Computed values

Compound  Space group  System  Method  Remark  Result  observed
hexagonal NbLuSe4  #187  -0.5% biaxial strain in the (0001) plane  PBE+D3(BJ)  -  lattice constant a 3.510 Å; cell parameter along the c axis 13.02 Å; ρ 6.979 g/cm^3; nearest-neighbor distance averaged over all atoms 2.692 Å; shortest center-to-vertex distance in the Nb coordination polyhedron 2.617 Å; distance from Nb to its farthest first-shell neighbor 2.617 Å  -
trigonal NiMnAsBr  #156  at 12 GPa  PBEsol  -  lattice constant a 3.384 Å; cell parameter along the c axis 5.931 Å; ρ 7.578 g/cm^3; nearest-neighbor distance averaged over all atoms 2.387 Å; shortest center-to-vertex distance in the Ni coordination polyhedron 2.299 Å; distance from Ni to its farthest first-shell neighbor 2.583 Å  -
tetragonal WTiLi2O6  #83  -  PBEsol  -  lattice constant a 5.250 Å; cell parameter along the c axis 3.813 Å; ρ 5.397 g/cm^3; nearest-neighbor distance averaged over all atoms 1.984 Å  -
monoclinic MoWS4  #12  at 3 GPa  PBE+D3(BJ)  -  lattice constant a 24.10 Å; unit-cell edge length b 3.127 Å; cell parameter along the c axis 5.417 Å; ρ 6.814 g/cm^3; nearest-neighbor distance averaged over all atoms 2.393 Å; shortest center-to-vertex distance in the W coordination polyhedron 2.391 Å  -
tetragonal In4P3As  #115  -  PBE  -  lattice constant a 4.255 Å; cell parameter along the c axis 12.02 Å; ρ 4.786 g/cm^3; nearest-neighbor distance averaged over all atoms 2.597 Å  -
cubic GaTi2S4  #227  at 9 GPa  PBEsol  doubtful  lattice constant a 9.765 Å; nearest-neighbor distance averaged over all atoms 2.255 Å; average nearest-neighbor distance at the 4-coordinate Ga site 2.200 Å  -
hexagonal WC  #186  +3.6% biaxial strain in the (0001) plane  LDA  -  lattice constant a 3.652 Å; cell parameter along the c axis 8.369 Å; ρ 13.46 g/cm^3; nearest-neighbor distance averaged over all atoms 2.059 Å; shortest center-to-vertex distance in the C coordination polyhedron 2.037 Å; distance from C to its farthest first-shell neighbor 2.111 Å  unstrained WC (P-6m2): density 15.6 g/cm³ (298 K)
tetragonal FeNdSi  #129  -  PBE  -  lattice constant a 4.068 Å; cell parameter along the c axis 6.856 Å; ρ 6.679 g/cm^3; nearest-neighbor distance averaged over all atoms 2.539 Å; shortest center-to-vertex distance in the Nd coordination polyhedron 2.957 Å; distance from Nd to its farthest first-shell neighbor 3.282 Å  a = 4.057, c = 6.893 Å (PbFCl type)
orthorhombic TiZr2HfSi4  #25  at 12 GPa  LDA  -  lattice constant a 3.716 Å; unit-cell edge length b 7.572 Å; cell parameter along the c axis 4.267 Å; ρ 7.208 g/cm^3; nearest-neighbor distance averaged over all atoms 2.638 Å; shortest center-to-vertex distance in the Ti coordination polyhedron 2.614 Å  -
InAs  -  -1.5% uniaxial strain along [111]  LDA  -  lattice constant a 6.013 Å; ρ 5.798 g/cm^3; nearest-neighbor distance averaged over all atoms 2.595 Å; shortest center-to-vertex distance in the In coordination polyhedron 2.595 Å; distance from In to its farthest first-shell neighbor 2.607 Å; mean lateral strain ε_lat 0.394 %  unstrained InAs (zincblende, F-43m): a = 6.058 Å (ambient conditions), density 5.7 g/cm³ (298 K)
Mg2Zn3O5  R3m  -  PBEsol  -  lattice constant a 3.232 Å; cell parameter along the c axis 39.31 Å; ρ 4.549 g/cm^3; nearest-neighbor distance averaged over all atoms 1.970 Å; shortest center-to-vertex distance in the O coordination polyhedron 1.964 Å; distance from O to its farthest first-shell neighbor 1.985 Å  -
hexagonal Co6ZrGe3Si3  #187  -1% biaxial strain in the (0001) plane  PBEsol  -  lattice constant a 4.869 Å; cell parameter along the c axis 7.649 Å; ρ 7.897 g/cm^3; nearest-neighbor distance averaged over all atoms 2.381 Å; shortest center-to-vertex distance in the Co coordination polyhedron 2.339 Å; distance from Co to its farthest first-shell neighbor 2.527 Å  -